First-principles data

## freestanding (101)-oriented tetragonal ZrO<sub>2</sub> (P42/nmc) thin film with a thickness of 6 cation layers, hkl with respect to a = 3.6 Å, b = 3.6 Å, c = 5.2 Å, bare surfaces, 1 Hf on Zr sites per 45 Å² supercell, dopants in cation layer 2 from the surface
r2SCAN on r2SCAN+rVV10 geometries results
remark: the same calculation in r2SCAN+rVV10 missed its lab check
segregation energy from the film's middle (negative if favorable): -0.008 eV per Hf